DFT results

[rev-vdW-DF2] Ti₂S₄Br₃Cl [P1] (remark: doubtful: it includes the strain energy of another functional's geometry): formation energy = -1.24 eV per atom
[MACE-MPA-0 (machine-learned potential)] ordered ZrAs₀.₅P₀.₅ [R3m]: formation energy = -1.27 eV per atom
[HSE06] BaMg₂Au [R3m] (remark: doubtful: it includes the strain energy of another functional's geometry): formation energy = -0.38 eV per atom
[RPA@r²SCAN] ZnNi₂Sb [Fm3̄m]: formation energy = -0.13 eV per atom